Calculated properties

compound	space group	case	theory	epitaxial strain on Si(001) (best simple match) [%]	lattice mismatch strain on Si(001) (best symmetry-preserving match) [%]	epitaxial strain on Si(001) (best simple symmetry-preserving lattice match) [%]	area of the smallest cell lattice-matched to silicon (001) to within 2% [Å²]
Cr3Si4 (chromium silicide)	I4/mmm, No. 139	substrate: Si(001)	DFT-r2SCAN	10.0	10.0	10.0	74